First-principles data

| Formula | Case | Functional | Remark | Result |
|---|---|---|---|---|
| Si(100)-(2×1), with one NH2 and one H on each dimer, and every NH2 on the same side of the row | reaction Si-H* + MoCl5 → Si-Cl* + MoHCl4 at a full inhibitor layer of butanethiol (bound by BuSH + NH2* → C4H9S* + NH3; 3.4 per nm²), 1.18 nm² cell, gas at 10 Pa | transition-state theory on optB88-vdW//r2SCAN+rVV10 | not checked against measurements; with estimated vibrations | Arrhenius activation energy of desorption of the gaseous product (400 °C) 1.10 eV; log10 of the rate constant of desorption of the gaseous product in s⁻¹ (400 °C) 11.2 |
| OH-terminated amorphous HfO₂ (6.7 OH nm⁻²) | reaction [C6H5N]H* + Y(MeCp)3 → [C6H5N]Y(MeCp)2* + MeCpH (Y(MeCp)3 = tris(methylcyclopentadienyl)yttrium) at a full inhibitor layer of aniline (bound by aniline + OH* → C6H6N* + H2O; 4.2 per nm²), less one molecule per cell,, 1.19 nm² cell | optB88-vdW//r2SCAN+rVV10 | not checked against measurements; an unconfirmed saddle; one patch of a glass that a learned potential made | transition-state energy (relative to the separated reactants) 1.02 eV; activation barrier (from the adsorbed state) 2.25 eV |
| Ru(0001) (clean surface) | reaction AlH3(NMe3) → AlH2(NMe3)* + H* (AlH3(NMe3) = trihydrido(trimethylamine)aluminium) at a full inhibitor layer of butanethiol (bound by BuSH → C4H9S* + ½ H2; 5.7 per nm²), less one molecule per cell,, 1.57 nm² cell, gas at 10 Pa | transition-state theory on r2SCAN+rVV10 | not checked against measurements; from a constrained structure, not a true saddle; other bonds change too; the top may be a constrained point on the way into the layer; with estimated vibrations | log10 of the prefactor of the reaction from the adsorbed state in s⁻¹ (250 °C) 12.1; log10 of the rate constant of the reaction from the adsorbed state in s⁻¹ (250 °C) 6.9 |
| W(110) (clean surface) | reaction Hf(NMe2)4 → Hf(NMe2)3* + NMe2* (Hf(NMe2)4 = tetrakis(dimethylamido)hafnium) at a full inhibitor layer of imidazole (bound by imidazole → C3H3N2* + ½ H2; 6.1 per nm²), less one molecule per cell,, 1.48 nm² cell, gas at 10 Pa | transition-state theory on optB88-vdW//r2SCAN+rVV10 | not checked against measurements; the inhibitors move aside, over an unknown barrier; with estimated vibrations | log10 of the rate constant of the reaction from the adsorbed state in s⁻¹ (250 °C) -21.7 |
| OH-terminated amorphous Al₂O₃ (7.2 OH nm⁻²) | reaction SiMe2(NMe2)2 → SiMe2(NMe2)* + NMe2* (with one of the surface's OH pulled off it and onto the Si in the product's settled form, so that the unit has no bond to the surface; SiMe2(NMe2)2 = bis(dimethylamino)dimethylsilane), 1.11 nm² cell | ωB97M-V//r2SCAN+rVV10 | not checked against measurements; a product has no bond to the surface, and might desorb; one patch of a glass that a learned potential made; other bonds change too; the slab has a lower form | reaction energy (from the separated reactants to the adsorbed products, with the surface annealed) -1.42 eV |
| pristine TiN(100) | reaction MoCl5 → MoCl4* + Cl* at a full inhibitor layer of benzoic acid (bound by PhCOOH → C7H5O2* + ½ H2; 5.6 per nm²), less one molecule per cell,, 1.78 nm² cell | optB88-vdW//r2SCAN+rVV10 | not checked against measurements | reaction energy (from the separated reactants to the adsorbed products) -1.53 eV |
| amorphous Si₃N₄, surface groups: 4.3 NH₂/nm² + 4.3 NH/nm² | reaction [C5H7O2]* + Mo(C6H6)2 → [C5H7O2]Mo(C6H6)* + C6H6 at a full inhibitor layer of acetylacetone (enol) (bound by Hacac + NH2* → C5H7O2* + NH3; 3.4 per nm²), 1.16 nm² cell | optB88-vdW//r2SCAN+rVV10 | not checked against measurements; from a constrained structure, not a true saddle; its edge-sharing tetrahedra may be unusually reactive; one patch of a glass that a learned potential made; the slab has a lower form; the top may be a constrained point on the way into the layer | activation barrier (from the adsorbed state) 1.54 eV |
| bare Mo(110) | full inhibitor layer of hexanethiol (bound by HexSH → C6H13S* + ½ H2), 1.54 nm² cell, 5.9 molecules per nm² | r2SCAN+rVV10 | - | work function 2.61 eV |